Calculated properties

Within DFT (PBEsol), Pd on C's site in 3C-SiC (F-43m) (charge +2) (remark: from a small supercell, whose images affect the defect strongly) is found to have an onsite force constant Φ_ii of the palladium atom along any direction of 17.0 eV/Å².
Within DFT (r2SCAN), an O atom (bonded to 3 In and 1 Ga; 2.95 Å from the defect) at interstitial H (charge +1; as a hydroxyl; nearest metals Ga at 2.3 Å, In at 2.5 Å, Ga at 2.5 Å, Zn at 2.6 Å and Ga at 2.7 Å) in amorphous InGaZnO4 (cooled at 270 K/ps) (remark: such values missed their lab check; a learned potential made the glass) is found to have a NQCC C_Q for ¹⁷O of -2.40 MHz and a quadrupolar asymmetry parameter η_Q of 0.67.
H2 adsorbed on a full inhibitor layer of (dimethylamino)trimethylsilane (bound by SiMe3(NMe2) + H* → SiC3H9* + C2H7N; 3.0 per nm²) on hydroxylated m-ZrO2(-111) with 4.5 × 10¹⁴ bridging OH/cm² (1.33 nm² cell) was studied in transition-state theory on rev-vdW-DF2//r2SCAN+rVV10 (remark: r2SCAN+rVV10 missed its lab check on layers' densities and losses), where its log10 k_des (k_des in s⁻¹) for desorption of the intact molecule at 150 °C equals 11.4, its log10 k_des (k_des in s⁻¹) for desorption of the intact molecule at 250 °C equals 11.3, its log10 k_des (k_des in s⁻¹) for desorption of the intact molecule at 350 °C equals 11.2 and its log10 k_des (k_des in s⁻¹) for desorption of the intact molecule at 450 °C equals 11.1.
A Cl atom (in Cl4Mo; bonded to Mo, and to Hf of the surface; Cl-Mo 2.50 Å, Cl-surface Hf 2.68 Å; one of 2 alike) of the adsorbed product of the step O-H* + MoCl5 → O-MoCl4* + HCl on OH-terminated m-HfO2(-111) (terminal OH: 2.3 nm⁻², bridging OH: 2.3 nm⁻²) (coverage 0.76 per nm²) was studied in PBEsol ΔSCF on r2SCAN+rVV10 geometries (remark: its lab check passed, but had no case like this; the product may have lower forms), where its E_B(Cl 2p3/2) (adsorbate-free surface E_vac = 0, calibrated to one experimental line) equals 203.72 eV.
Al on Sc's site in cubic Sc2O3 (Ia-3) (charge 0, on the Sc site with 6 O at 2.12 Å, atom: Sc with 6 O at 2.11 to 2.13 Å, 4.9 Å from the defect) was studied in PBEsol ΔSCF on r2SCAN geometries (remark: such values missed their lab check, which had only other elements), where its Sc 2p XPS chemical shift vs. the equivalent site in the defect-free crystal equals 0.03 eV and its Sc 2p core-level shift with respect to the site-averaged pristine bulk value equals 0.09 eV.
a free pair of neutral sodium and germanium atoms (lowest electronic state found, positive if the Ge end is positive) was studied in scalar-relativistic r2SCAN, where its dipole moment at a separation of 0.45 Å equals -0.28 D, its dipole moment at a separation of 0.5 Å equals 0.41 D, its dipole moment at a separation of 0.6 Å equals -0.83 D, its dipole moment at a separation of 0.7 Å equals -3.70 D, its dipole moment at a separation of 0.8 Å equals -3.94 D and its dipole moment at a separation of 0.9 Å equals -4.11 D.
Within DFT (r2SCAN), the point defect Cr_{i} in carbon (Fd-3m) (in the lowest form on its migration path) (remark: a rival form or path lies close; this method missed its lab check) is found to have a V_rel (q = 0) of 17.4 Å3.
The point defect Cr_{In} in bixbyite indium(III) oxide (Ia-3) (on the In site with 6 O neighbours at a mean 2.19 Å, net spin 2 μB at charge +1 and 3 μB at charge 0, in a metastable form at charge 0) was studied in DFT (r2SCAN) (remark: the host also self-traps holes; from an extrapolated curve; such barriers missed their lab check, and real ones can be far lower), where its classical barrier to hole trapping by the defect in charge state 0, from configuration-coordinate curves equals 0.05 eV and its hole capture barrier from Marcus theory (initial charge state 0) equals 0.04 eV.